Ba5Sr4Mg (101) surface in P4/mmm, film thickness 12.9 Å; r2SCAN+SOC; vacuum work function: 2.40 eV
CaMg5Se6 in P31m; PBEsol (remark: doubtful: the cell and its end members may not have kept one structure); ΔE_mix vs. P63mc MgSe and P63mc CaSe: 31.75 meV/atom
Bi2Sb2STe5 in Cm; MN12-SX; computed largest energy gap near the Fermi level: 0.838 eV; computed HOMO-LUMO energy gap ΔEHL: 0.838 eV
Sc6RuTe2 in P31m; v2-sregTM; DOS near EF (about ±0.4 eV): 0.950 states/eV per atom
Lu6Zn5Si in Cmmm; r2SCAN; atomic volume: 20.6 Å³/atom
TiWCo3Al3 in P-4m2, neutral cobalt-site vacancy (next to 4 Al, 4 Co and 4 W), 32-atom simulation cell, with respect to the elemental phases; r2SCAN+rVV10 (remark: doubtful: it includes the strain energy of another functional's geometry); energy of formation: 2.20 eV
Ir6CoNi in C2/m, neutral iridium-site vacancy (next to 2 Co, 8 Ir and 2 Ni), 32-site supercell; r2SCAN; DOS near EF (about ±0.4 eV): 1.013 states/eV per atom; spin polarisation of the electronic states near the Fermi level: -12.73 %; total magnetization of the cell: 14.46 μB; largest single-site spin moment (m_max): 2.024 μB
Ba4RhAs in P-1; r2SCAN; computed bandgap energy: 0.00 eV
SrGeF6 in R-3m; optB88-vdW; lowest Γ-point phonon frequency excluding acoustic modes (imaginary reported as negative): -62.96 cm^-1
Ag3CuIn3 (10-11) surface in P63/mmc, film thickness 7.6 Å; PBEsol; vacuum work function: 4.13 eV
ScNi2Pt3 in Cmmm; PBEsol; formation energy: -0.50 eV atom⁻¹
Ga6Al2AsSb7 in P3m1, neutral gallium-site vacancy (site 5 of 6), 48-site supercell; HSE06 (remark: doubtful: a hybrid seldom loses a moment, so this one has probably kept a false state from its start); computed HOMO-LUMO energy gap ΔEHL: 0.000 eV; total magnetization of the cell: 0.000 μB; largest single-site spin moment (m_max): 0.254 μB